{"compound": "MgHg4Te5", "space_group": "F222", "system": "Ga substituting for Hg (site 1 of 2), 1 in 12", "method": "DFT (LDA)", "remark": "doubtful: it includes the strain energy of another functional's geometry", "substitution energy E_sub [eV]": 0.2}
{"compound": "ordered In0.25Ga0.75S", "space_group": "P3m1", "system": "substitutional zinc on the indium site, site fraction 1/4", "method": "rev-vdW-DF2", "remark": "doubtful: it includes the strain energy of another functional's geometry", "substitution energy E_sub [eV]": 0.5}
{"compound": "ordered Ge0.625Si0.375", "space_group": "P3m1", "system": "substitutional gallium on the germanium site (site 4 of 5), site fraction 1/45", "method": "DFT-PBE", "remark": "doubtful", "substitution energy E_sub [eV]": 0.1}
{"compound": "Heusler MnCo2Si", "system": "substitutional mercury on the silicon site, site fraction 1/8", "method": "PW91", "remark": "doubtful: it includes the strain energy of another functional's geometry", "substitution energy E_sub [eV]": 3.1}
{"compound": "rutile VO2", "system": "substitutional bismuth on the vanadium site, site fraction 1/8", "method": "BLYP", "remark": "doubtful: it includes the strain energy of another functional's geometry", "substitution energy E_sub [eV]": 5.5}
{"compound": "C15 Zn2Hf", "system": "substitutional indium on the zinc site, site fraction 1/16", "method": "DFT-r2SCAN", "substitution energy E_sub [eV]": 0.3}
{"compound": "ordered Hf0.4Zr0.2Ti0.4N", "space_group": "R3m", "system": "substitutional tantalum on the zirconium site, site fraction 1/4", "method": "DFT-r2SCAN", "remark": "doubtful: it includes the strain energy of another functional's geometry", "substitution energy E_sub [eV]": 1.7}
{"compound": "ordered Al0.5In0.5N", "space_group": "P3m1", "system": "substitutional sulfur on the nitrogen site (site 2 of 6), site fraction 1/24", "method": "SevenNet-l3i5+D3(BJ) (machine-learned potential)", "substitution energy E_sub [eV]": -0.2}
{"compound": "alpha-SrSi2", "system": "substitutional barium on the strontium site, site fraction 1/16", "method": "PET-OMat-S (machine-learned potential)", "substitution energy E_sub [eV]": 0.2}
{"compound": "tetragonal CsO2", "space_group": "I4/mmm", "system": "Rb substituting for Cs, 1 in 8", "method": "DFT-PBEsol", "substitution energy E_sub [eV]": 0.2}
{"compound": "ordered In0.5Ga0.25Al0.25As", "space_group": "I-4", "system": "substitutional beryllium on the aluminum site, site fraction 1/4", "method": "DFT-PBEsol", "remark": "doubtful", "substitution energy E_sub [eV]": 1.0}
{"compound": "Ga3PAs2", "space_group": "P3m1", "system": "substitutional tin on the phosphorus site, site fraction 1/4", "method": "PET-OMAD-S+D3(BJ) (machine-learned potential)", "substitution energy E_sub [eV]": 1.6}
{"compound": "Mo2Hf", "space_group": "Fd-3m", "system": "substitutional rhenium on the molybdenum site, site fraction 1/16", "method": "DFT-PBEsol", "substitution energy E_sub [eV]": -0.4}
{"compound": "GeSi5N8", "space_group": "Pm", "system": "In substituting for Si (site 4 of 5), 1 in 10", "method": "SevenNet-l3i5+D3(BJ) (machine-learned potential)", "substitution energy E_sub [eV]": 6.3}
{"compound": "ordered Sc0.25Ga0.25Al0.5N", "space_group": "Pm", "system": "substitutional zinc on the gallium site, site fraction 1/4", "method": "DFT-PBEsol", "remark": "doubtful: the cell isn't fully relaxed", "substitution energy E_sub [eV]": 2.6}
{"compound": "Al4Ga2PAs5", "space_group": "P3m1", "system": "substitutional tellurium on the arsenic site (site 5 of 5), site fraction 1/15", "method": "SevenNet-l3i5 (machine-learned potential)", "substitution energy E_sub [eV]": 0.2}